Simulation summary

With LAK on r2SCAN geometries, we obtain for a Ga atom (bonded to 4 O; 3.13 Å from the defect) at interstitial H (charge -1; as a hydroxyl; nearest metals In at 2.6 Å, In at 2.7 Å, In at 2.9 Å, Ga at 3.1 Å and In at 3.3 Å) in reduced-density amorphous InGaZnO₄ (ρ = 5.53 g cm⁻³) (remark: such values missed their lab check; a learned potential made the glass; metals trap two of the electrons, and in HSE06 such forms are almost never as stable as charge +1) a ⁷¹Ga quadrupolar coupling constant C_Q of 15.8 MHz.